Compound  Symmetry  Case  Theory  Result
ordered In0.75Ga0.25P0.5As0.5  Cm  biaxial ε_∥ = +1.6%, (010) plane  PBE  longest As–X distance (X = first-shell neighbor) 2.694 angstrom; (010) out-of-plane strain -0.943 %
Nb2AsP  Cm  -2% uniaxial strain along [001]  PBEsol  longest As–X distance (X = first-shell neighbor) 2.601 angstrom; average lateral strain 0.694 %